Computed values

At the r2SCAN+rVV10 level, MgS (F-43m) shows a ΔEf of -1.64 eV atom⁻¹. In the lab, MgS (Fm-3m) shows a formation enthalpy of -351.6 kJ/mol (298 K).
According to RPA, on RPBE's structures, the tetragonal RuMgGe (001) surface (P4/nmm) has a ΔE_ads of CO at the RPA level of -0.44 eV.
At the vdW-DF3-opt2 level, trigonal Ge₃TeS₂ (P3m1) shows a ΔEf of -0.21 eV atom⁻¹.
At the r²SCAN level, tetragonal MgCs₂Cl₄ (I4/mmm) shows a ΔEf of -2.27 eV atom⁻¹.
According to r2SCAN+rVV10, against HSE06's band edges, the As_{Se} defect in rhombohedral SmCsSe₂ (R3̄m) (remark: 4f levels left out) has a deepest defect energy level (above the VBM or below the CBM, whichever is closer) of 1.13 eV and an EA − EV of the dopant of 1.13 eV.
At the r²SCAN level, tetragonal NiFe₂B (I4̄) shows a largest site-resolved magnetic moment of 2.70 μ_B, a saturation magnetization of 1.68 T, a spin polarization ratio at the Fermi energy (absolute value) of 53 % and an energy by which FM order is favored over the best competing order of 78 meV per magnetic atom.
According to r2SCAN+rVV10, the cubic Rh (111) surface (Fm3̄m) has an E_surf of 2.68 J/m².
According to HSE06 with spin-orbit coupling where it matters, at 300 K, orthorhombic Ga₂SrTe₄ (Cccm) has a hole density-of-states effective mass (HSE06) of 0.65 m0.
At the r²SCAN level, Y2NbC2 (C2/c) shows an E_surf for the lowest-energy termination of the most easily formed face in the C-rich limit of 1.32 J/m² and a Φ (lowest-energy face, lowest-energy termination, C-rich limit) of 2.83 eV.
According to r²SCAN, the Fᵢ defect in trigonal HfZnN₂ (P3m1) has a lattice volume expansion due to a single fluorine interstitial of 7.8 Å^3 and a change in total magnetization of the cell upon insertion of one F atom of 0.00 μ_B.
According to HSEsol, CuMg2GaS4 (I-42m) has a ΔEf of -1.14 eV atom⁻¹.
According to r2SCAN+rVV10, orthorhombic PrAsTe (Pnma) has a ΔEf of -1.45 eV atom⁻¹.